First-principles data

tetragonal perovskite BaTiO3, Al_i | HSE06 + a hydrogenic model with r²SCAN's band mass (remark: the perfect host is probably unstable at 0 K; a lower state may be missing; the host's gap is unsure; this method missed its lab check) | E(2+/3+) - E_VBM 3.37 eV | E_CBM - E(2+/3+) 0.00 eV | E(+/2+) - E_VBM 3.37 eV | E_CBM - E(+/2+) 0.00 eV | E(0/+) - E_VBM 3.37 eV | donor ionization energy (0/+) 0.00 eV
anatase (TiO2), F_i | HSE06 (remark: a lower state may be missing; the carriers may be the host's own; a charge may not be stable; the host's gap is unsure; the guest may have taken a host atom's site; this method missed its lab check) | E(2+/3+) - E_VBM 0.49 eV | E_CBM - E(2+/3+) 3.19 eV
Ag on Se's site in free-standing monolayer 2H-WSe2 | rev-vdW-DF2 (remark: such values missed their lab check) | E(0/+) - E_VBM 0.51 eV | donor ionization energy (0/+) 1.09 eV | vacuum-referenced (+1/0) charge transition level -4.81 eV | acceptor ionization energy (−/0) 1.49 eV | E_CBM - E(−/0) 0.11 eV | vacuum-referenced (0/-1) charge transition level -3.82 eV
HfSiO4 (I41/amd, #141), H_i-V_O complex, in its lowest form at each charge | r2SCAN (remark: not checked against measurements) | E(3−/2−) - E_VBM 5.65 eV | pressure coefficient of the (-2/-3) transition level relative to the valence band maximum 18 meV/GPa | shift per unit pressure of the (-2/-3) trap depth measured from the conduction band edge, E_C − E_T 6 meV/GPa
HfO2 (Pca21), interstitial Ru | HSE06 (remark: a lower state may be missing; less sure for a partly filled d or f shell; the host's gap may be too narrow; this method missed its lab check) | E(3+/4+) - E_VBM 0.80 eV | E_CBM - E(3+/4+) 5.27 eV | E(2+/3+) - E_VBM 1.75 eV | E_CBM - E(2+/3+) 4.32 eV | E(2−/0) - E_VBM 4.86 eV | E_CBM - E(2−/0) 1.22 eV
O_i in amorphous Ga2O3, at a site where it rests at charge 0 as a peroxide ion, with O bonded to Ga at 1.95 Å, Ga at 2.10 Å, and O bonded to Ga at 1.93 Å, Ga at 2.01 Å | HSE06 (remark: a learned potential made the glass; not checked against measurements, and a related check on crystals missed; one site in one model) | E(2−/0) - E_VBM 2.02 eV
2H-MoS2 (P63/mmc), K on Mo's site | G0W0 from r²SCAN + r²SCAN+rVV10 relaxation energies (remark: not converged with the cell's size; not checked against measurements) | acceptor ionization energy (−/0) 0.33 eV
4H-SiC (P63mc), B on C's site next to O on C's site, in its lowest form at each charge | r2SCAN (remark: its two charges lie on unlike sites or axes; not checked against measurements) | acceptor ionization energy (−/0) 2.21 eV | pressure coefficient of the (0/-1) transition level relative to the valence band maximum 9 meV/GPa | shift per unit pressure of the (0/-1) trap depth measured from the conduction band edge, E_C − E_T -7 meV/GPa
zincblende ZnSe, Fe_i | r²SCAN with HSE06 band edges (remark: a lower state may be missing; less sure for a partly filled d or f shell; the host's gap may be too narrow) | E(+/2+) - E_VBM 0.95 eV | E_CBM - E(+/2+) 1.47 eV | E(0/+) - E_VBM 2.38 eV | donor ionization energy (0/+) 0.04 eV
an adatom of Pt on free-standing monolayer 2H-MoTe2 | r²SCAN+rVV10 (remark: the carrier is lower when delocalised; the same atoms are lower as another defect; such values missed their lab check) | acceptor ionization energy (−/0) 1.45 eV | E_CBM - E(−/0) -0.27 eV | vacuum-referenced (0/-1) charge transition level -3.63 eV
diamond-cubic Ge (Fd-3m, #227), Ag_Ge, net spin 2 μB at charge -1 and 1 μB at charge -2 | r2SCAN (remark: the spin is unsure; this method missed its lab check) | E(2−/−) - E_VBM 0.44 eV | E_CBM - E(2−/−) 0.00 eV; vs lab value: Ge (Fd-3m): defect level below the conduction band = 0.302 eV (for Ag, acceptor, -/2- transition, substitutional, DLTS), defect level below the conduction band = 0.113 eV (single crystal, for Ag, acceptor, 2-/3-, substitutional, ionization enthalpy corrected for capture activation, DLTS)
interstitial Ni solute atom in hydrogen-containing amorphous silicon nitride (SiN:H, 20% H), mean over cells' lowest sites | HSE06 on r²SCAN geometries (remark: not checked against measurements; the glass is a bond-switching model; the guest binds to a flaw of the glass in some cells) | E(+/2+) - E_VBM 1.32 eV | acceptor ionization energy (−/0) 3.09 eV
Sn_W–V_S complex in free-standing monolayer 2H-WS2 | dielectric-dependent range-separated hybrid r²SCAN (remark: such values missed their lab check) | E(2−/−) - E_VBM 2.58 eV | E_CBM - E(2−/−) 0.34 eV | vacuum-referenced (-1/-2) charge transition level -3.85 eV
OH on S's site in free-standing monolayer GaS | r²SCAN+rVV10 with spin–orbit coupling (remark: such values missed their lab check) | E(0/+) - E_VBM 1.70 eV | donor ionization energy (0/+) 1.10 eV | vacuum-referenced (+1/0) charge transition level -4.79 eV | acceptor ionization energy (−/0) 1.74 eV | E_CBM - E(−/0) 1.06 eV | vacuum-referenced (0/-1) charge transition level -4.75 eV
α-quartz SiO2, Fe_i, net spin 4 μB at charge 0 and 3 μB at charge -1 | DD-r²SCAN | acceptor ionization energy (−/0) 8.87 eV | E_CBM - E(−/0) 1.71 eV
wurtzite AlN (P63mc), Be on Al's site next to a vacancy of Al, net spin 1 μB at charge -1 and 0 μB at charge -2 | HISS (remark: the spin is unsure; may be a broken-symmetry spin state; the pair isn't bound at some charges; this method missed its lab check) | E(2−/−) - E_VBM 2.74 eV | E_CBM - E(2−/−) 3.88 eV